Computed values

Within PBEsol on r2SCAN geometries, an added Li atom in a-TiO2 (q = +1 e, Fermi level in mid-gap, arithmetic mean over the global-minimum sites of the cells) (remark: not checked against measurements; a learned potential made the glass) is found to have an E_sol (ref. bulk Li) of -3.54 eV and a solution energy relative to a free Li atom of -5.22 eV.
Within PBEsol on r2SCAN geometries, an extra Na atom in amorphous CaMgSi2O6 (charge +1, Fermi level at mid-gap, mean over cells' lowest sites) (remark: not checked against measurements; a learned potential made the glass) is found to have an E_sol (ref. bulk Na) of -1.68 eV and a solution energy relative to a free Na atom of -2.83 eV.
Within RPBE on rescaled r2SCAN geometries, interstitial H in TiSi2 in Cmcm (most stable site, H taken from H2 gas) (remark: not checked against measurements) is found to have a solution energy without ZPE correction of 1.21 eV and a dissolution energy with r2SCAN zero-point correction of 1.27 eV.
Within DFT (r2SCAN), F trapped at a vacancy of Pt in PtAl2 in Fm-3m (F next to 2 Al, including the vacancy's formation, F taken from F2 gas, removed Pt referred to the pure element) (remark: not checked against measurements) is found to have a solution energy without ZPE correction of -0.33 eV and an E_sol (with ZPE) of -0.32 eV.
One Ar atom in non-crystalline TiO2 (most favorable site in one cell, center to nearest glass atom 2.5 Å before insertion, shortest contact after insertion 2.78 Å for Ar–O) was studied in r2SCAN+rVV10 (remark: not checked against measurements; a learned potential made the glass), where its incorporation energy E_inc (free-gas reference, negative means bound) equals 0.38 eV and its ZPE correction to the solution energy equals 0.03 eV.
Interstitial Cl in RhAl in Pm-3m (most stable site, Cl next to 2 Al and 4 Rh, Cl taken from HCl with release of H2) was studied in DFT (r2SCAN) (remark: not checked against measurements; the small cell strains the interstitial, raising its energy), where its solution energy without ZPE correction equals 8.19 eV and its E_sol (with ZPE) equals 8.21 eV.
Within rev-vdW-DF2 on r2SCAN+rVV10 geometries, one HF molecule in hydrogenated amorphous silicon carbonitride (SiCN:H) with 21% H (modelled as Si46N32C26H28) (at one cell's lowest site, centred 2.01 Å from the nearest atom of the undisturbed glass, closest contact H to N 1.62 Å) (remark: not checked against measurements; the glass is a bond-switching model; for the intact gas, which may also react with the glass) is found to have an incorporation energy E_inc (free-gas reference, negative means bound) of -0.72 eV.
Within optB86b-vdW on r2SCAN geometries, Mn on Ni's site in NiSi in Pnma (remark: not checked against measurements) is found to have an E_sol(Mn), μ_Mn = E_bulk(Mn), μ_Ni = E_bulk(Ni) of 0.41 eV.
Within PBEsol on r2SCAN geometries, an interstitial metal atom, Cd, in a-SiN:H with hydrogen concentration of 20 at.% (q = +2 e, Fermi level in mid-gap, arithmetic mean over the global-minimum sites of the cells) (remark: not checked against measurements; the glass is a bond-switching model) is found to have an E_sol (ref. bulk Cd) of 2.45 eV and a solution energy relative to a free Cd atom of 1.25 eV.
Within DD-PBE0 on r2SCAN geometries, an added Cu atom in a-HfAl2O5 (q = +1 e, Fermi level in mid-gap, arithmetic mean over the global-minimum sites of the cells) (remark: not checked against measurements; a learned potential made the glass; the glass settled further in some cells) is found to have a solution energy relative to a free Cu atom of -2.64 eV.
an extra Co atom in hydrogenated amorphous silicon carbonitride (SiCN:H) with 39% H (charge +1, Fermi level at mid-gap, mean over cells' lowest sites) was studied in DFT (r2SCAN) (remark: not checked against measurements; the glass is a bond-switching model; the glass settled further in some cells), where its E_sol (ref. bulk Co) equals 2.35 eV and its solution energy relative to a free Co atom equals -2.27 eV.
Within PBEsol on r2SCAN geometries, an extra magnesium atom in organosilicate glass (SiCOH) with one methyl group per three Si (q = +1 e, Fermi level in mid-gap, arithmetic mean over the global-minimum sites of the cells) (remark: not checked against measurements; the glass is a bond-switching model) is found to have an E_sol (ref. bulk Mg) of 0.94 eV and a solution energy relative to a free Mg atom of -0.78 eV.
Within HSE06 on r2SCAN geometries, an added Al atom in a-SiCN:H (H content 39 at.%) (q = +3 e, Fermi level in mid-gap, arithmetic mean over the global-minimum sites of the cells) (remark: not checked against measurements; the glass is a bond-switching model; the glass settled further in some cells) is found to have a solution energy relative to a free Al atom of 1.00 eV.
Within optB86b-vdW on r2SCAN geometries, Pt incorporated on the N sublattice (Pt_{N}) in hafnium nitride HfN in Fm-3m (Δμi ≤ 0 and vacancy E_f ≥ 0 as the only bounds on the rich limits, no limits from other compounds) (remark: not checked against measurements) is found to have a solution energy of Pt under Hf-rich conditions, relative to bulk Pt of 2.78 eV and a solution energy of Pt under N-rich conditions, relative to bulk Pt of 4.44 eV.
Within optB86b-vdW on r2SCAN geometries, Al incorporated on the Mo sublattice (Al_{Mo}) in molybdenum carbide MoC in P-6m2 (remark: not checked against measurements) is found to have an E_sol(Al), μ_Al = E_bulk(Al), μ_Mo = E_bulk(Mo) of 2.81 eV.
Within r2SCAN+rVV10, one N2 molecule in non-crystalline AlN (lowest-energy site in one cell, centered 2.19 Å from the nearest atom of the pristine glass, shortest N–N contact 2.27 Å) (remark: not checked against measurements; a learned potential made the glass; for the intact gas, which may also react with the glass; the gas is partly an ion, which semilocal DFT favours) is found to have an incorporation energy E_inc (free-gas reference, negative means bound) of 3.02 eV and a ZPE correction to the solution energy of 0.08 eV.
one Al interstitial in carbon-doped oxide (SiCOH) with one in four bridges being CH2 (q = +3 e, Fermi level in mid-gap, arithmetic mean over the global-minimum sites of the cells) was studied in HSE06 on r2SCAN geometries (remark: not checked against measurements; the glass is a bond-switching model), where its solution energy relative to a free Al atom equals 2.09 eV.
One CO2 molecule in P-doped amorphous SiO2 (PSG) with eight Si atoms for every P atom (simulation cell Si32P4O74) (most favorable site in one cell, center to nearest glass atom 2.86 Å before insertion, shortest contact after insertion 2.83 Å for C–O) was studied in PBE0-D3(BJ) on r2SCAN+rVV10 geometries (remark: not checked against measurements; the glass is a bond-switching model), where its incorporation energy E_inc (free-gas reference, negative means bound) equals -0.38 eV.
Within RPBE on r2SCAN geometries, an added Nb atom in a-Ta2N (inserted into the largest voids, then relaxed, average over sites) (remark: not checked against measurements; a learned potential made the glass; the glass settled further at some sites) is found to have an E_sol (ref. bulk Nb) of -0.16 eV.
Within DFT (r2SCAN), interstitial S in Rh in Fm-3m (most stable site, S next to 6 Rh, S taken from H2S with release of H2) (remark: not checked against measurements) is found to have a solution energy without ZPE correction of 2.10 eV and an E_sol (with ZPE) of 2.05 eV.
an extra Zn atom in hydrogenated amorphous silicon carbide (SiC:H) with 42% H (q = +2 e, Fermi level in mid-gap, arithmetic mean over the global-minimum sites of the cells) was studied in r2SCAN+rVV10 on r2SCAN geometries (remark: not checked against measurements; the glass is a bond-switching model; charge or spin leaves the guest in some cells), where its E_sol (ref. bulk Zn) equals 4.06 eV and its solution energy relative to a free Zn atom equals 2.38 eV.
Within PBEsol on r2SCAN geometries, an excess Ru atom dissolved in P-doped SiO2 glass with P:Si of 1:8 (q = +3 e, Fermi level in mid-gap, arithmetic mean over the global-minimum sites of the cells) (remark: not checked against measurements; the glass is a bond-switching model) is found to have an E_sol (ref. bulk Ru) of 9.38 eV and a solution energy relative to a free Ru atom of 1.62 eV.
Within PBEsol on r2SCAN geometries, an Ag substitutional (Ag_{Cu}) in Cu in Fm-3m (remark: not checked against measurements) is found to have a dissolution energy of Ag, referenced to bulk Ag of 0.47 eV.
Within PBEsol on r2SCAN geometries, an extra Ba atom in organosilicate glass (SiCOH) with CH2 as a quarter of its bridges (charge +2, Fermi level at mid-gap, mean over cells' lowest sites) (remark: not checked against measurements; the glass is a bond-switching model) is found to have an E_sol (ref. bulk Ba) of -1.10 eV and a solution energy relative to a free Ba atom of -3.22 eV.
Within r2SCAN+rVV10 on rescaled r2SCAN geometries, the bound S–vacancy pair, with the vacancy on the Ni site, in Ni-Al compound NiAl in Pm-3m (S neighboring 8 Al and 6 Ni, vacancy creation included, reference states: S2(g) for added S, elemental nickel for removed Ni) (remark: not checked against measurements) is found to have a solution energy without ZPE correction of 1.86 eV and a dissolution energy with r2SCAN zero-point correction of 1.86 eV.
Mn incorporated on the Sc sublattice (Mn_{Sc}) in Al-Sc compound Al3Sc in Pm-3m (Δμi ≤ 0 and vacancy E_f ≥ 0 as the only bounds on the rich limits, no limits from other compounds) was studied in DFT (r2SCAN) (remark: not checked against measurements), where its solution energy of Mn under Al-rich conditions, relative to bulk Mn equals -0.21 eV and its solution energy of Mn under Sc-rich conditions, relative to bulk Mn equals 1.75 eV.
Within DFT (r2SCAN), Mo on Ta's site in Ta in Im-3m (remark: not checked against measurements) is found to have a dissolution energy of Mo, referenced to bulk Mo of -0.39 eV.
Si incorporated on the Mo sublattice (Si_{Mo}) in molybdenum nitride MoN in Pnma (Δμi ≤ 0 and vacancy E_f ≥ 0 as the only bounds on the rich limits, no limits from other compounds) was studied in optB86b-vdW on r2SCAN geometries (remark: not checked against measurements; the perfect host can distort, which makes this less sure; may not be converged with the cell's size), where its solution energy of Si under Mo-rich conditions, relative to bulk Si equals 1.77 eV and its solution energy of Si under N-rich conditions, relative to bulk Si equals 0.70 eV.
Within PBEsol on r2SCAN geometries, an extra Na atom in amorphous SiBCN with 8% H (charge +1, Fermi level at mid-gap, mean over cells' lowest sites) (remark: not checked against measurements; the glass is a bond-switching model; the guest binds to a flaw of the glass in some cells; the glass settled further in some cells) is found to have an E_sol (ref. bulk Na) of -1.34 eV and a solution energy relative to a free Na atom of -2.50 eV.
Interstitial C in TiAl in P4/mmm (most stable site, C next to 2 Al and 4 Ti, C taken from CH4 with release of H2) was studied in RPBE on rescaled r2SCAN geometries (remark: not checked against measurements; run without spin, though r2SCAN would give the crystal moments), where its solution energy without ZPE correction equals 0.78 eV and its dissolution energy with r2SCAN zero-point correction equals 0.24 eV.
an isolated Cu atom dissolved in borosilicate glass (B/Si = 4/15) (q = +1 e, Fermi level in mid-gap, arithmetic mean over the global-minimum sites of the cells) was studied in DFT (r2SCAN) (remark: not checked against measurements; the glass is a bond-switching model), where its E_sol (ref. bulk Cu) equals 2.09 eV and its solution energy relative to a free Cu atom equals -1.81 eV.
One HCl molecule in amorphous SiO2 with one OH group to six Si (modelled as Si36O75H6) (at one cell's lowest site, centred 2.8 Å from the nearest atom of the undisturbed glass, closest contact H to O 1.86 Å) was studied in PBE0-D3(BJ) on r2SCAN+rVV10 geometries (remark: not checked against measurements; the glass is a bond-switching model), where its incorporation energy E_inc (free-gas reference, negative means bound) equals -0.46 eV.